Computed values

crystal; symmetry; case; theory; remark; energy of substitution [eV]
ferroelectric sodium nitrite; -; S_N center, 1-in-8 replacement; MACE-MPA-0 (machine-learned potential); -; -1.55
HgZnTe2; P3m1; Cl substituting for Te (next to 1 Hg and 3 Zn), 1 in 18; PBEsol; doubtful; 0.26
YScSi2O7; C2, No. 5; Al_Si center, 1-in-6 replacement; r2SCAN+D3(BJ)-ATM; doubtful: it includes the strain energy of another functional's geometry; 2.75
PdZrWS6; Cm, No. 8; Cl_S center (site 3 of 6), 1-in-18 replacement; PBE+D3(BJ); -; -0.64